monoclinic ZrO2, zirconium-site technetium (Tc_Zr), q = -1, S = 1, approximate C1 symmetry by r2SCAN on HSE06 geometries => total spin population on the O atoms 0.30 electrons, total spin population on the Tc atoms 1.68 electrons, total spin population on the Zr atoms 0.02 electrons